rev-vdW-DF2 run on an adlayer of NH on Rh(211), 1.07 nm² cell finished: work function at a coverage of 13.1 per nm² = 3.39 eV, average Bader charge per adsorbate at a coverage of 13.1 nm⁻² = -0.54 e, work function at a coverage of 15.0 per nm² = 3.50 eV, average Bader charge per adsorbate at a coverage of 15.0 nm⁻² = -0.51 e, work function at a coverage of 16.9 per nm² = 3.53 eV, average Bader charge per adsorbate at a coverage of 16.9 nm⁻² = -0.49 e
B2GP-PLYP-D3(BJ)//ωB97X-D3(BJ) run on gas-phase dissociative electron attachment e⁻ + GaH2(NMe3) → GaH(NMe3) + H⁻ (remark: not checked against measurements) finished: 0 K thermochemical threshold energy = 1.45 eV
optB88-vdW//rev-vdW-DF2 run on reaction MoCp(CO)2(NO)* → Mo(cyclo[CCHCHCHCH])(CO)2(NO)* + H* on Mo(321) (remark: the same calculation in rev-vdW-DF2 missed its lab check; it probably has a faster way to split) finished: transition-state energy relative to the adsorbed reactant = 1.32 eV, transition-state energy referenced to the vapor-phase reactant = -4.75 eV
r2SCAN+rVV10 run on magnesium- and silicon-codoped wurtzite AlN, with 25% and 25% of cation sites occupied, respectively, stress-free, one quasi-random Al24Mg12Si12N48 cell (remark: this method missed its lab check) finished: piezoelectric coupling coefficient kt^2 = 7.2 %
transition-state theory on rev-vdW-DF2//r2SCAN+rVV10 run on bare m-ZrO2(001) surface, etch step *Zr + *OH + HF(g) → *Zr-F + H2O(g) (HF turning OH into H2O; once the site has reacted with 1 HF), 1.07 nm² cell (remark: not checked against measurements; a barrierless path may exist; a lower path may exist; the products lie above the transition state; the surface is metastable, as it has a lower form) finished: log10 of the reaction rate per free site (s⁻¹) from the gas at 1 Torr and 250 °C = 4.2, log10 of the reaction rate per free site (s⁻¹) from the gas at 1 Torr and 600 °C = 3.6, log10 of the surface reaction rate constant in s⁻¹ at 25 °C, from the adsorbed state = 4.1, log10 of the surface reaction rate constant in s⁻¹ at 250 °C, from the adsorbed state = 7.8, log10 of the surface reaction rate constant in s⁻¹ at 600 °C, from the adsorbed state = 9.9
r2SCAN with semicore states run on amorphous multicomponent oxide with In, Ga and Zn cations in a mole ratio of 2:2:1, O atom (bonded to 2 Ga and 1 Zn at 1.80 to 1.96 Å), defect-free, quenched sample 8 (remark: such values missed their lab check; a learned potential made the glass) finished: ¹⁷O C_Q = 5.59 MHz
rev-vdW-DF2 run on surface reaction CH2CCHCHCHCHCC(a) → CH2CCHCH(a) + CHCHCC(a) over Si-terminated PtSi(011) (axes b < a < c) (remark: this method missed its lab check; a much lower path may exist) finished: transition-state energy relative to the adsorbed reactant = 2.01 eV
harmonic transition-state theory on optB88-vdW//rev-vdW-DF2 run on reaction Ir(acac)3* → Ir(CH3C(O)CC(CH3)O)(acac)2* + H* on Ir(111) precovered with 15.5 Si per nm², 1.61 nm² cell, acac: acetylacetonate (remark: the same calculation in rev-vdW-DF2 missed its lab check on clean surfaces' barriers; an adsorbed state may be short-lived) finished: log10 of the site-normalized backward rate constant in s⁻¹ at unit coverages, 300 °C = -6.0
rev-vdW-DF2 run on CHCHCHCC adsorbed on Si-terminated NbSi2(10-12) finished: d_min(C–Si), adsorbate C to surface Si = 1.85 Å, d_min(C–Nb), adsorbate C to surface Nb = 2.31 Å, longest C–C bond in the adsorbed species = 1.47 Å, d(C–H) in the adsorbate = 1.10 Å
rev-vdW-DF2 run on W(C5H5)(CO)3H(cr), molecular crystal, space group P21/c, 4 formula units per primitive cell (remark: this method missed its lab check on differences between like compounds; this functional's sublimation energies depend on the pseudopotentials) finished: static-lattice sublimation energy = 90.7 kJ/mol, ΔH_sub(298 K) = 85.7 kJ/mol, crystal dissociation energy into unrelaxed monomers = 92.2 kJ/mol, conformational energy change from the in-crystal to the relaxed gas-phase geometry = -1.4 kJ/mol
rev-vdW-DF2 run on the reaction cyclo[CH2CH2CHCHCH]* → CpH* + H* on Si-terminated Mo3Si(110) (remark: not checked against measurements) finished: energy change of the surface reaction, each species adsorbed on its own = 0.28 eV
rev-vdW-DF2//r2SCAN+rVV10 run on initially bare Ru(0001), after adsorbing 15.9 F per nm², removal of one surface atom as RuF5(g), 0.76 nm² cell (remark: not checked against measurements; an upper bound) finished: energy required for removal at the least strongly held site found, any ligands being taken from the surface = 3.48 eV
CCSD(T)//PBE0-D3(BJ) run on the gas-phase reaction Te(OMe)2 → Te(OMe) + OMe (remark: not checked against measurements) finished: ΔH_diss(298 K) of the bond = 238.4 kJ/mol
RPBE//rev-vdW-DF2 run on the reaction H2O* + O* → 2 OH* on Al/Co-terminated CoAl(110) (remark: not checked against measurements) finished: energy change of the surface reaction, each species adsorbed on its own = -0.18 eV
r2SCAN run on alpha-aluminum oxide (space group R-3c), C-Hf pair (C_O–Hf_Al), charge -1, C1 symmetry, atom: the defect's C, with 3 Al and 1 Hf as neighbours finished: on-site force constant along the stiffest axis (all other atoms fixed) = 44.1 eV/Å², second-largest eigenvalue of the single-atom Hessian (all other atoms frozen) = 31.7 eV/Å², on-site force constant along the softest direction (all other atoms fixed) = 16.4 eV/Å²
r2SCAN run on amorphous In-Ga-Zn oxide (In:Ga:Zn = 1:2:1), O atom (bonded to 1 In and 2 Ga; 2.89 Å from the defect) at an O vacancy (charge +2; the missing O was bonded to 2 Ga and 1 Zn; nearest metals Zn at 2.2 Å, Ga at 2.3 Å, Ga at 2.3 Å, Ga at 3.0 Å and Ga at 3.2 Å) (remark: not checked against measurements; a learned potential made the glass; without the cell's charged background, about 0.2 eV higher per unit of positive charge; with the core hole its sign may differ) finished: initial-state O 1s core-level binding energy shift relative to the O average in the defect-free film = 0.76 eV, defect-induced initial-state shift in the O 1s binding energy of the same atom = 0.43 eV
r2SCAN run on zinc-blende gallium(III) arsenide, Ni atom occupying a Ga lattice site (Ni_Ga), charge -1, 2 unpaired electrons finished: Ni–As distance to the 4 nearest As neighbors = 2.36 Å, spring constant along the Ni–As axis for each of the 4 nearest As atoms = 5.4 eV/Å²
r2SCAN+rVV10 run on polar orthorhombic (Pca21) ZrO2 with Y on 6.25% of the cation sites and compensating vacancies on 1.56% of the O sites, (111) film at -3% biaxial strain, one quasi-random Zr30Y2O63 cell, uniform polarization reversal with the polar and spacer layers swapping roles (remark: not checked against measurements) finished: activation barrier for ferroelectric switching = 28.5 meV per formula unit, energy of the polarization-reversed state with respect to the starting state, for a fixed dopant arrangement = 20.1 meV per formula unit, half the switched polarization along c = 53.0 μC cm⁻², spontaneous polarization Ps perpendicular to the film plane = 32.0 μC cm⁻²
optB88-vdW//rev-vdW-DF2 run on the reaction Hhfac* → hfac* + H* on Al-terminated θ-CuAl2(001), Hhfac: hexafluoroacetylacetone (enol), hfac: hexafluoroacetylacetonate (remark: the same calculation in rev-vdW-DF2 missed its lab check) finished: transition-state energy relative to the adsorbed reactant = 0.82 eV, transition-state energy referenced to the vapor-phase reactant = -2.46 eV
harmonic transition-state theory on rev-vdW-DF2 run on CH3C(CH2)CH3* decomposition to CH3C(CH)CH3* + H* over Mo/N-terminated β-Mo2N(001) (remark: this method missed its lab check on barriers) finished: log10(kf/s⁻¹) at 200 °C = 8.4, log10(kf/s⁻¹) at 300 °C = 9.1, log10(kf/s⁻¹) at 400 °C = 9.6, log10 of the site-normalized backward rate constant in s⁻¹ at unit coverages, 300 °C = 7.3, log10 of the reaction probability per gas-surface collision at 300 °C = 0.0
HSE06 ΔSCF on r2SCAN+rVV10 geometries run on SiO2(101) (α-cristobalite, single SiOH: 4.9 nm⁻²), C atom (in C2H6AlO3; bonded to 3 H and Al) of the adsorbed product of the step O-AlMe2* + O3 → O-AlMe(CH2-OOOH)* (earlier: AlMe3 monomer binds at O-H and loses Me as CH4), coverage 0.61 per nm² (remark: not checked against measurements; the product may have lower forms) finished: ΔEB(C 1s) relative to gaseous Me3Al (reference C bound to 3 H and Al) = -0.06 eV
scalar-relativistic r2SCAN run on arsenic–molybdenum neutral-atom pair in isolation, lowest electronic state found, classical scattering by the repulsive part of the potential, Mo striking As at rest, by laboratory energy (remark: not checked against measurements) finished: nuclear stopping cross section per target atom at a projectile energy of 228 eV = 506 eV Å², nuclear stopping cross section per target atom at a projectile energy of 684 eV = 943 eV Å², nuclear stopping cross section per target atom at a projectile energy of 2281 eV = 1680 eV Å², nuclear stopping cross section per target atom at a projectile energy of 6842 eV = 2710 eV Å²
rev-vdW-DF2 run on bromine atom bound to the bare cobalt(0001) surface, coverage 1.19 per nm² finished: d_min(Br_ads-Co_surf) = 2.47 Å
HSE06+rVV10 on r2SCAN+rVV10 geometries run on one niobium atom on an unsupported, defect-free monolayer of 1H-MoS2, where it lands, in a periodic sheet of 81 atoms finished: ε_HOMO relative to E_vac on the atom's side = -4.78 eV, LUMO energy relative to the vacuum level on the atom's side = -3.79 eV
PBE0-D3(BJ) run on gas-phase reaction Al(EtCp)(CH3)2 → Al(cyclo[C(CH2CH2)CHCHCHCH])(CH3) + CH4 (remark: the same calculation in ωB97M-V missed its lab check on main-group barriers) finished: enthalpy of activation at 298 K for a single step = 192.1 kJ/mol, activation entropy ΔS‡ at 298 K, 1 bar, one step = -24 J/(mol K)
r2SCAN-D4//ωB97X-D3(BJ) run on the gas-phase dissociative electron attachment e⁻ + Si(SiH3)Cl → Si(SiH3)⁻ + Cl (remark: not checked against measurements) finished: 0 K thermochemical threshold energy = 2.33 eV
PBE0-D3(BJ)//ωB97X-D3(BJ) run on gas-phase negative ion formation via e⁻ + TaF4(OH) → TaF3(OH)⁻ + F (remark: not checked against measurements) finished: 0 K thermochemical threshold energy = 4.56 eV
scalar-relativistic r2SCAN run on an isolated pair of neutral Ar and Mn atoms, lowest electronic state found, spin-unrestricted finished: difference between the numbers of majority- and minority-spin electrons at 3 Å = 5, difference between the numbers of majority- and minority-spin electrons at 3.25 Å = 5, difference between the numbers of majority- and minority-spin electrons at 3.5 Å = 5
rev-vdW-DF2//r2SCAN+rVV10 run on W(110) (clean surface), tricarbonyl(cycloheptatriene)molybdenum adsorbed, 1.13 nm² cell (remark: this method missed its lab check on desorption; the adsorbed molecule has a nearly broken bond) finished: adsorption energy of the intact molecule, negative when bound = -5.75 eV
HSE06 run on self-trapped holes (a peroxide at charge +2) in amorphous In-Ga-Zn oxide (In:Ga:Zn = 1:1:2), on atoms within a few Å of an O site at the top of the valence band, originally bonded to Zn at 1.82 Å, Zn at 1.91 Å, In at 2.14 Å (remark: a learned potential made the glass; not checked against measurements, and a related check on crystals missed; one site in one model) finished: (2+/0) CTL below the CBM = 1.80 eV, (2+/0) CTL above the VBM = 0.63 eV
HSE06 at r2SCAN's lattice run on silicon-I, Sb-C pair (Sb_Si–C_i), charge +1, Cs symmetry, local vibrational mode: the highest of 3 finished: harmonic frequency calculated in the 64-atom host supercell with one k-point = 1012 cm-1
scalar-relativistic ωB97M-V run on calcium–zinc neutral-atom pair in isolation, lowest electronic state found, head-on collision, by centre-of-mass energy (remark: not checked against measurements) finished: closest-approach distance at 1000 eV = 0.517 Å, closest-approach distance at 3000 eV = 0.3482 Å